DFT results

We ran HSE on Ag2SrBaH6 [C2/c, No. 15] and found that its calculated least direct gap is 1.46 eV and its calculated band gap with spin-orbit coupling is 1.23 eV.

We ran r²SCAN+U on Li3CrV4O8 [C2/m] and found that its calculated least direct gap is 0.27 eV.

When AlCdIO6 [P-31c, No. 163] is calculated with HSE, the calculated least direct gap is 4.04 eV, the calculated band gap with spin-orbit coupling is 3.91 eV and the calculated least direct gap with spin-orbit coupling is 4.04 eV.

When LaTlLi2O4 [I-42m, No. 121] is calculated with r²SCAN, the calculated least direct gap is 2.45 eV and the calculated band gap with spin-orbit coupling is 2.35 eV.

When HgCa2LiF8 [P-1, No. 2] is calculated with HSE, the calculated least direct gap is 1.93 eV and the calculated band gap with spin-orbit coupling is 1.83 eV.

We ran HSE on BaCa6O(PO4)4 [R-3m] and found that its calculated least direct gap is 6.06 eV and its calculated band gap with spin-orbit coupling is 6.06 eV.

When MnNaGe2Cl8 [P-1, No. 2] is calculated with HSE, the calculated least direct gap is 1.24 eV.

When CaCo2Cl6 [C2/m] is calculated with HSE, the calculated least direct gap is 4.49 eV.

When Ti5Mn3Y3Ca5O24 [P1, No. 1] is calculated with HSE, the calculated least direct gap is 2.06 eV.

When ZnMgGe2O6 [C2/c, No. 15] is calculated with HSE, the calculated least direct gap is 4.56 eV and the calculated band gap with spin-orbit coupling is 4.39 eV.

We ran HSE on K2N2O5 [P1, No. 1] and found that its calculated least direct gap is 4.32 eV and its calculated band gap with spin-orbit coupling is 4.30 eV.

When monoclinic potassium hexachlorotellurate is calculated with HSE, the calculated least direct gap is 3.63 eV, the calculated band gap with spin-orbit coupling is 3.22 eV and the calculated least direct gap with spin-orbit coupling is 3.30 eV.

When MnAsO4 [P21/c] is calculated with HSE, the calculated least direct gap is 2.94 eV.

When ZnSn2O10P2 [Fdd2, No. 43] is calculated with r²SCAN, the calculated least direct gap is 3.56 eV and the calculated band gap with spin-orbit coupling is 3.53 eV.

When K2C5O9N8 [P-1] is calculated with r²SCAN, the calculated least direct gap is 2.75 eV.

When AcP2O6Cl [C2/c, No. 15] is calculated with HSE, the calculated least direct gap is 5.98 eV, the calculated band gap with spin-orbit coupling is 5.98 eV and the calculated least direct gap with spin-orbit coupling is 5.98 eV.